Tl3LaO6 (P21/m) was studied in r²SCAN shifted to the HSE06 gap, where its refractive index extrapolated to infinite wavelength equals 2.45, its ε_inf equals 6.02, its index of refraction n for 589 nm light equals 2.70, its long-wavelength birefringence equals 0.094, its double refraction for 589 nm light equals 0.173 and its photon energy hν at the 1 per micron onset of direct absorption equals 1.49 eV.